Computed values

HSE06+BSE predicts that 2H-ScCuO2 has a refractive index at 589 nm with excitons of 2.509.

HSE06+BSE gives NaYO2 (I41/amd) a refractive index at 589 nm with excitons of 2.024.

HSE06+BSE gives BaSr2O3 (C2/m) a refractive index at 589 nm with excitons of 1.986.

HSE06+BSE predicts that cubic ScPb2TaO6 (Fm-3m) has a refractive index at 589 nm with excitons of 2.661. In the lab, ScPb2TaO6 (perovskite) shows a refractive index of 2.589 (single crystal, at 457 nm, prism critical angle).

HSE06+BSE gives wurtzite MgTe (P6_3mc) (-4.5% uniaxial strain along [11-20], other dimensions held) a refractive index at 589 nm with excitons of 2.755.

HSE06+BSE gives Na2Mn3Cl8 (R-3m) (spins parallel) a refractive index at 589 nm with excitons of 1.764.

G0W0+BSE gives 2H-CuAlO2 (+2.4% uniaxial strain along [11-20], other dimensions held) a refractive index at 589 nm with excitons of 2.623.

HSE06+BSE gives Mg4SiGeO8 (F-43m) (-0.75% biaxial strain in the (001) plane) a refractive index at 589 nm with excitons of 1.782.

HSE06+BSE predicts that PbBr2 (R-3m) has a refractive index at 589 nm with excitons of 2.505. When PbBr2 (Pnma) is measured, the refractive index is 2.53 (white light).

HSE06+BSE predicts that La3Y2LuO9 (P3m1) (-2.25% biaxial strain in the (10-10) plane, other dimensions held) has a refractive index at 589 nm with excitons of 2.165.

HSE06+BSE gives Al2Br3I3 (P-6) (at 3 GPa) a refractive index at 589 nm with excitons of 2.307.

HSE06+BSE predicts that Pb2Nb2O7 (C2/m) has a refractive index at 589 nm with excitons of 2.400.

G0W0+BSE gives CsAlS2 (C2/c) (-2.25% uniaxial strain along [010]) a refractive index at 589 nm with excitons of 1.917.

HSE06+BSE predicts that GeHfO3 (Pm-3m) has a refractive index at 589 nm with excitons of 3.012.

HSE06+BSE gives Ga2SiGeO6 (P31m) a refractive index at 589 nm with excitons of 1.955.

HSE06+BSE predicts that Cd3SiS2F6 (P-3m1) (on the lattice of Hg3SiS2F6) has a refractive index at 589 nm with excitons of 2.007.

HSE06+BSE predicts that Mg3ZnAl2P2N8 (P1) has a refractive index at 589 nm with excitons of 2.099.

HSE06+BSE gives YGaO3 (Pm-3m) (on the lattice of LaGaO3) a refractive index at 589 nm with excitons of 2.302.

G0W0+BSE gives Li2HgGeS2Se2 (Fmm2) (-1% biaxial strain in the (001) plane) a refractive index at 589 nm with excitons of 2.617.

G0W0+BSE predicts that HfSi5N8 (I-4) has a refractive index at 589 nm with excitons of 2.287.

HSE06+BSE gives o-HfO2 (Pca2_1) (-2.25% uniaxial strain along [001]) a refractive index at 589 nm with excitons of 2.249. In experiments on unstrained HfO2 (phase not stated), the refractive index is 1.95 (infrared).

HSE06+BSE gives MgGaSiN3 (Cc) (+2% biaxial strain in the (001) plane) a refractive index at 589 nm with excitons of 2.254.

HSE06+BSE gives Pb2AlNbO6 (Fm-3m) (on the lattice of Ba2AlNbO6) a refractive index at 589 nm with excitons of 2.759.

HSE06+BSE predicts that CaBi2TiO6 (R3) (at 16 GPa) has a refractive index at 589 nm with excitons of 2.759.